PBE0-D3(BJ)//ωB97X-D3(BJ) predicts that the gas-phase dissociation nPrOH → CH2CH2OH + CH3 (parent molecule: 1-propanol) (remark: not checked against measurements) has a BDE at 0 K of 3.69 eV.
B2GP-PLYP-D3(BJ)//ωB97X-D3(BJ) predicts that the gas-phase dissociation SiF3(OMe) → SiF2(OMe) + F (remark: not checked against measurements) has a BDE at 0 K of 6.97 eV.
CCSD(T)//ωB97X-D3(BJ) gives the gas-phase dissociation GaH2(OMe) → GaH2 + OCH3 (remark: not checked against measurements) a BDE at 0 K of 4.13 eV.
CCSD(T)//ωB97X-D3(BJ) gives the gas-phase bond fission of InH2Br yielding InHBr + H (remark: not checked against measurements) a BDE at 0 K of 2.91 eV.